Computed values

DFT-r2SCAN run on underdense amorphous InGaZnO4 of density 5.53 g/cm³, O atom (bonded to 4 Zn; to 5 Zn without the defect; 3.62 Å from the defect) at an O vacancy (charge +2; the missing O was bonded to 1 In, 2 Ga and 1 Zn; nearest metals In at 2.4 Å, Ga at 2.5 Å, Zn at 2.5 Å, Ga at 2.7 Å and Ga at 3.3 Å) (remark: such values missed their lab check; a learned potential made the glass) finished: ¹⁷O quadrupolar coupling constant C_Q = 1.72 MHz, η (EFG) = 0.42
DFT-r2SCAN run on amorphous In-Ga-Zn oxide (In:Ga:Zn = 5:1:6), O atom (bonded to 3 In and 1 Zn; 2.79 Å from the defect) at interstitial H (charge -1; as H on metal; nearest metals Zn at 1.7 Å, Zn at 1.7 Å, Ga at 2.8 Å, Zn at 3.0 Å and In at 3.1 Å) (remark: such values missed their lab check; a learned potential made the glass; usually not the lowest form at this charge) finished: ¹⁷O quadrupolar coupling constant C_Q = 1.21 MHz, η (EFG) = 0.81
DFT-r2SCAN run on amorphous In-Ga-Zn-O (In:Ga:Zn = 3:1:2), O atom (bonded to 2 In, 1 Ga and 1 Zn; 3.09 Å from the defect) at interstitial H (charge -1; as H on metal; nearest metals In at 1.7 Å, Zn at 2.4 Å, Zn at 2.4 Å, Zn at 2.5 Å and In at 2.8 Å) (remark: such values missed their lab check; a learned potential made the glass; usually not the lowest form at this charge) finished: ¹⁷O quadrupolar coupling constant C_Q = -2.40 MHz, η (EFG) = 0.74
DFT-r2SCAN run on amorphous In-Ga-Zn-O (In:Ga:Zn = 2:1:1), O atom (bonded to 2 In and 1 Ga at 1.89 to 2.11 Å), defect-free, quenched sample 6 (remark: such values missed their lab check; a learned potential made the glass) finished: ¹⁷O quadrupolar coupling constant C_Q = 3.94 MHz, η (EFG) = 0.73
HSE06 on r2SCAN geometries run on amorphous In-Ga-Zn oxide (In:Ga:Zn = 2:1:2), O atom (bonded to 2 In and 2 Zn at 1.99 to 2.22 Å), defect-free, quenched sample 3 (remark: such values missed their lab check; a learned potential made the glass) finished: ¹⁷O quadrupolar coupling constant C_Q = 3.75 MHz
DFT-r2SCAN run on amorphous In-Ga-Zn-O (In:Ga:Zn = 1:1:4), O atom (bonded to 1 In, 1 Ga and 2 Zn; to 1 In and 3 Zn without the defect; 2.70 Å from the defect) at an O vacancy (charge +2; the missing O was bonded to 1 In, 1 Ga and 2 Zn; nearest metals Ga at 2.0 Å, Zn at 2.1 Å, Zn at 2.6 Å, In at 2.7 Å and Zn at 3.2 Å) (remark: such values missed their lab check; a learned potential made the glass; includes a lasting rearrangement of the glass) finished: ¹⁷O quadrupolar coupling constant C_Q = 3.42 MHz, η (EFG) = 0.62
HSE06 on r2SCAN geometries run on amorphous In-Ga-Zn oxide (In:Ga:Zn = 4:1:1), O atom (bonded to 3 In and 1 Zn at 1.95 to 2.26 Å), defect-free, quenched sample 3 (remark: such values missed their lab check; a learned potential made the glass) finished: ¹⁷O quadrupolar coupling constant C_Q = -1.95 MHz
DFT-r2SCAN run on amorphous In-Ga-Zn-O (In:Ga:Zn = 5:1:3), O atom (bonded to 3 In and 1 Zn; 2.61 Å from the defect) at an O vacancy (charge +2; the missing O was bonded to 3 In and 1 Ga; nearest metals In at 2.3 Å, In at 2.3 Å, Ga at 2.5 Å, In at 2.6 Å and In at 3.4 Å) (remark: such values missed their lab check; a learned potential made the glass) finished: ¹⁷O quadrupolar coupling constant C_Q = 3.36 MHz, η (EFG) = 0.69
r2SCAN with semicore states run on amorphous In-Ga-Zn-O (In:Ga:Zn = 1:3:2), O atom (bonded to 2 In, 1 Ga and 1 Zn at 1.86 to 2.39 Å), defect-free, quenched sample 2 (remark: such values missed their lab check; a learned potential made the glass) finished: ¹⁷O quadrupolar coupling constant C_Q = -2.47 MHz
DFT-r2SCAN run on amorphous Ga-Zn oxide (Ga:Zn = 2:1), O atom (bonded to 1 Ga and 2 Zn at 1.82 to 1.96 Å), defect-free, quenched sample 1 (remark: such values missed their lab check; a learned potential made the glass) finished: ¹⁷O quadrupolar coupling constant C_Q = -4.43 MHz, η (EFG) = 0.89
DFT-r2SCAN run on Ga2O3 in the amorphous phase, O atom (bonded to 3 Ga at 1.85 to 1.93 Å) (the higher in coupling of 2 such), defect-free, quenched sample 3 (remark: such values missed their lab check; a learned potential made the glass) finished: ¹⁷O quadrupolar coupling constant C_Q = 5.87 MHz, η (EFG) = 0.28
HSE06 on r2SCAN geometries run on amorphous In-Ga-Zn oxide (In:Ga:Zn = 1:1:2), O atom (bonded to 1 In and 2 Zn; to 1 In and 3 Zn without the defect; 2.52 Å from the defect) at an O vacancy holding one H (charge +1; as H on metal; the missing O was bonded to 2 In and 2 Zn; nearest metals In at 1.9 Å, Zn at 2.5 Å, In at 2.6 Å, Zn at 3.0 Å and Zn at 3.4 Å) (remark: such values missed their lab check; a learned potential made the glass) finished: ¹⁷O quadrupolar coupling constant C_Q = 3.92 MHz